First-principles data

1. [Ag(C5H7O2)(H2O)] in water, linear, singlet, ligand bound by 1 C; ligand, in any protonation state: acetylacetonate: B3LYP-D4/C-PCM with no outer waters highest harmonic wavenumber 3817 cm-1
2. tetragonal ZrO2:Ge (P42/nmc, Ge at 6.25% of cations), polar-phase (001) in-plane lattice, ε_∥ = +1%, this phase in its lowest-energy epitaxial orientation, single quasirandom Zr30Ge2O64 supercell: PBEsol (remark: the same calculation in r2SCAN+rVV10 missed its lab check; the tetragonal cell is distorted, and is tetragonal only on average) mean static permittivity (at fixed strain) 32.0, static permittivity normal to the film (at fixed strain, with its fourfold axis in the film's plane) 38.6, lowest principal static permittivity (at fixed strain) 19.8, middle principal static permittivity (at fixed strain) 35.5, highest principal static permittivity (at fixed strain) 40.7
3. the gas-phase dissociative electron attachment e⁻ + TiCl3(SMe) → TiCl2(SMe)⁻ + Cl: r²SCAN-D4//ωB97X-D3(BJ) (remark: not checked against measurements) thermochemical threshold energy at 0 K 2.65 eV
4. Si dangling bond with threefold C back-bonding near the nitrided SiO2/4H-SiC interfaces on the polar c-plane faces, 0.7 Å into the 4H-SiC from interface 1, the Si face, (0001), of 4H-SiC against nitrided SiO2, total charge 0, reaction: Si• + H2 → Si-H + H: r²SCAN + harmonic transition-state theory (remark: one path at one site in one model; a doubtful saddle; no saddle lies above both ends; only H's modes are counted; no tunnelling; the same calculation in HSE06 missed its lab check) kinetic isotope effect on the forward rate, hydrogen over deuterium (at 125 °C) 2.7, kinetic isotope effect on the forward rate, hydrogen over deuterium (at 400 °C) 1.9
5. tetragonal Nb4O6Sr (P4/mmm, tetragonal), r2SCAN-relaxed structure: HSE06 + Boltzmann transport with a constant mean free path (remark: not checked against measurements) transverse orbital magnetoresistance Δρ/ρ (averaged over three axes, with field times mean free path at 100 T nm) 2.4 %, transverse orbital magnetoresistance Δρ/ρ (averaged over three axes, with field times mean free path at 1000 T nm) 100 %, longitudinal orbital magnetoresistance Δρ/ρ (averaged over three axes, with field times mean free path at 100 T nm) 2.0 %, longitudinal orbital magnetoresistance Δρ/ρ (averaged over three axes, with field times mean free path at 1000 T nm) 35 %
6. a-Ga-Zn-O (cation ratio Ga:Zn = 1:2), Zn atom (bonded to 4 O; 2.99 Å from the defect) at interstitial H (charge -1; as a hydroxyl; nearest metals Ga at 2.4 Å, Zn at 2.5 Å, Zn at 2.5 Å, Zn at 2.6 Å and Zn at 3.0 Å): HSE06 on r²SCAN geometries (remark: such values missed their lab check; a learned potential made the glass; it may ionize in a larger cell; metals trap two of the electrons, and in HSE06 such forms are almost never as stable as charge +1) quadrupole coupling C_Q of ⁶⁷Zn -17.8 MHz
7. AlN in the flat-layer P6_3/mmc-type hexagonal structure (planarity imposed), 20.8% of cation sites occupied by Sc, zero pressure, one Al38Sc10N48 SQS: r²SCAN (remark: not checked against measurements) energy relative to the wurtzite phase 144.9 meV per formula unit
8. tetragonal (P42/nmc) ZrO2 with C on 6.25% of the cation sites, stress-free, one quasi-random Zr30C2O64 cell: HSE06 (remark: not checked against measurements; the tetragonal cell is distorted, and is tetragonal only on average) calculated band gap (counting any defect levels) 5.64 eV
9. Na atom dissolved interstitially in amorphous MgAl2O4, charge state +1, averaged over cells: DD-PBE0 on r²SCAN geometries (remark: not checked against measurements; a learned potential made the glass) barrier to migrate 10 Å from its lowest site 2.32 eV
10. HfO2:Sn (Pca2₁, Sn on 12.5% of cation sites), zero stress, single Hf28Sn4O64 SQS cell, homogeneous polarization switching with polar and spacer layers interchanged: r²SCAN (remark: not checked against measurements) switching barrier 25.5 meV per formula unit, energy of the reversed state relative to the start, with the dopants left in place 0.2 meV per formula unit, spontaneous polarization (half the charge switched along c) 46.7 μC/cm²
11. surface reaction CH2NCHC_ads → CHNCHC_ads + H_ads on CoSi(100), Co/Si termination: rev-vdW-DF2 (remark: this method missed its lab check) activation barrier from the adsorbed reactant 0.76 eV
12. alpha-aluminum oxide (R-3c, rhombohedral), Mg-H pair (Mg_{Al}–H_{i}), charge -1, spin 1/2, about C3 symmetry, nucleus: Mg with 1 H at 1.90 Å and 6 O at 1.99 to 2.07 Å, part of the defect, 1.9 Å from the atom with the most spin: r²SCAN on HSE06 geometries (remark: this charge is never the stable one; the isotropic part lacks core polarization) isotropic ²⁵Mg hyperfine coupling a 2.12 MHz, axial ²⁵Mg hyperfine coupling b (A∥ = a + 2b) -1.00 MHz